DFT results

- ordered Hf0.5Zr1.5Pd (P4mm, tetragonal): DFT (LDA) density of states within about 0.4 eV of the Fermi level 0.730 states/eV per atom
- MnPt3Sb8 (R-3), neutral H interstitial, 24-atom cell: DFT-r2SCAN (remark: not the ground state) density of states within about 0.4 eV of the Fermi level 0.189 states/eV per atom, spin polarisation near the Fermi level 1.74 %, net spin moment of the cell 5.118 μB
- CoPt4Ni2Cu (P4mm, tetragonal), Pd_{Ni} (site 2 of 2), 25% Pd: DFT (LDA) density of states within about 0.4 eV of the Fermi level 1.319 states/eV per atom, spin polarisation near the Fermi level -24.87 %, net spin moment of the cell 7.495 μB, largest spin moment on one atom 1.798 μB
- K2TlInO4 (P2/m), Ga substituting for In, 1 in 4: DFT-HSE06 substitution energy -0.10 eV